At the optB88-vdW level, the (001) surface of ZnAs2 (P21/c) (11.7 Å film) (remark: doubtful: it includes the strain energy of another functional's geometry) shows an E_surf of 0.7 J/m².
At the AM05 level, the Ni_Cu defect (8-fold site) in orthorhombic Ca2Cu3MgSn4 (C222) (1 in 9) (remark: doubtful: it includes the strain energy of another functional's geometry) shows a substitution energy of 0.0 eV.
At the r2SCAN meta-GGA level, the Te_Sb defect in rhombohedral CaHSbZn (R-3m) (1 in 8) shows a substitution energy of 0.2 eV.
At the r2SCAN+rVV10 level, trigonal S4Te4VW3 (P3m1) (remark: doubtful) shows a mean density of states in a window of roughly ±0.4 eV centred on E_F of 0.166 states/eV per atom.
At the DFT-LDA level, the Mn_Co defect in monoclinic C2Ca2CoN2 (C2/c) (1 in 4) (remark: doubtful: it includes the strain energy of another functional's geometry) shows a substitution energy of -0.6 eV.
According to r2SCAN meta-GGA, monoclinic AlGa2InO6(100) surface (C2/c) (9.3 Å film) has a CBM depth below vacuum of 4.4 eV.
According to HISS, D019 Fe3Ga has a mean density of states in a window of roughly ±0.4 eV centred on E_F of 0.296 states/eV per atom, a spin polarisation of the electronic states near the Fermi level of -28.30 % and a largest single-site spin moment (m_max) of 2.976 μB. As measured, Fe3Ga (Fm-3m) has an ordered moment of 2.18 μB (for Fe, 298 K, site D).
At the DFT (PBEsol) level, tetragonal AgNbZr2(110) surface (P4/mmm) (4.8 Å film) shows a mean density of states in a window of roughly ±0.2 eV centred on E_F of 1.154 states/eV per atom.